First-principles data

compound  symmetry  method  result
tetragonal Rb<sub>2</sub>PtBr<sub>4</sub>  I4/mmm, tetragonal  r2SCAN+rVV10  d<sub>NN</sub>(Pt–Br) 2.45 Å; d<sub>NN</sub>(Rb–Br) 3.48 Å
orthorhombic BaB<sub>2</sub>S<sub>3</sub>O<sub>13</sub>  Pnma, orthorhombic  HSE06  calculated E<sub>gap</sub> 8.47 eV
AgMgCrF6  P-31c  r2SCAN+U  mean combined spin moment of each Cr atom and the polarization it induces 3 μ_B
Ce2NpHfN4  P2/m  r²SCAN  volume 14.5 Å³/atom
orthorhombic Co<sub>2</sub>FeO<sub>4</sub>  Imma, orthorhombic  r2SCAN+U  elastic constant C<sub>11</sub> 300 GPa; elastic constant C<sub>12</sub> 100 GPa; elastic constant C<sub>13</sub> 147 GPa; elastic constant C<sub>22</sub> 310 GPa; elastic constant C<sub>23</sub> 157 GPa; elastic constant C<sub>33</sub> 257 GPa
monoclinic RaSb<sub>2</sub>F<sub>12</sub>  C2, monoclinic  r2SCAN+rVV10  number of electrons in occupied 5s states per Sb atom 0.6; occupied Sb 5s band center relative to the valence band maximum -6.50 eV; number of electrons in occupied 5p states per Sb atom 0.8; occupied Sb 5p band center relative to the valence band maximum -3.39 eV; number of electrons in occupied 2p states per F atom 5.6; occupied F 2p band center relative to the valence band maximum -1.33 eV
monoclinic Cs<sub>2</sub>TlBr<sub>3</sub>  C2/m, monoclinic  r2SCAN+rVV10  calculated E<sub>gap</sub> 4.03 eV
C12H8CdN2O4S  P-421m  r2SCAN+rVV10  main component V<sub>zz</sub> of the EFG tensor at S 0.60 ×10²¹ V/m²; asymmetry parameter of the electric field gradient at S 0.00; magnitude of the S quadrupole coupling constant 1.01 MHz; S NQR frequency ν<sub>NQR</sub> (highest line) 0.507 MHz